First-principles data

Formula  Space group  Case  Method  Remark  Conduction-band effective mass [m0]  experiment
CHBr3  P63  at 3 GPa  optPBE-vdW  -  1.00  -
La3CuTiS7  No. 173  -  r²SCAN  doubtful  4.38  -
Al2Ga3N3As2  No. 5  -1.5% biaxial strain in the (001) plane  r²SCAN  -  0.34  -
ordered Mg0.5Cd0.5SnO3  No. 146  -  vdW-DF-cx  -  0.24  -
SrGeBr6  No. 225  -  PBEsol+D3(BJ)-ATM  doubtful: the gap is so narrow that the bands may be inverted  0.29  -
BaCuCrF6  No. 5  -  MGGAC  doubtful  5.26  -
HgIn4Sb4Te  No. 160  on the lattice of HgIn4As4Te  GGA-PBEsol  doubtful: the gap is so narrow that the bands may be inverted  0.02  -
coesite (SiO2)  No. 15  +2% biaxial strain in the (100) plane  MVS  -  0.48  SiO2 (amorphous): electron mass 0.5 m_e (film, tunnelling effective mass, thermally grown thin oxide, Fowler-Nordheim tunnelling)
Zr2TiSn2Se10  No. 156  -  r2SCAN+D3(BJ)  -  0.84  -
C5H8NO3PS  No. 14  -  HSE06+D3(BJ)  doubtful  7.92  -
ordered Hg0.6Zn0.4S  No. 119  +0.5% uniaxial strain along [001]  GGA-PBEsol  doubtful: the gap is so narrow that the bands may be inverted  0.04  -
C9H11NO3  No. 1  -  LDA  -  2.74  -
ordered In0.5Ga0.5S0.25Se0.75  No. 6  -3.6% biaxial strain in the (001) plane, other dimensions held  r2SCAN+D3(BJ)  doubtful  0.26  -
CuAl3As2Se2  No. 115  -  GGA-PBEsol  -  0.12  -
ordered SbGaS2.5Se0.5  No. 5  -  vdW-DF-cx  -  0.48  -
LaPtSbO6  P312  -  GGA-PBEsol  doubtful  1.51  -
ordered Zr0.75Ti0.25O2  No. 215  +2.4% biaxial strain in the (001) plane  HSE  doubtful  2.37  -
KAgC2N2  R-3m  -  WC  -  0.93  -
Ba4Au2BiP  No. 47  -  r²SCAN  -  0.20  -
K2SnBrI3  I4mm  -  GGA-PBEsol  -  0.14  -
Rb2SrCaAsP  Pm  +3% uniaxial strain along [100]  TM  -  0.25  -
ZrPtS4  No. 10  -  TASK  -  0.49  -
RbKCdTe  F-43m  -  MGGAC  -  0.41  -
BaRhO6Cl  No. 149  -  TASK  -  1.80  -